Simulation summary

We ran WC on Cu3AuLi16 [I4/m] (remark: doubtful: it includes the strain energy of another functional's geometry) and found that its energy of mixing from AuLi4 and CuLi4 in the I4/m structure is 0.308 meV/atom.
We ran SevenNet-l3i5 (machine-learned potential) on a (112̄0)-oriented surface of anti-CdCl2-type Cs₂O [R3̄m] (6.2 Å film) and found that its surface energy is 0.25 J/m².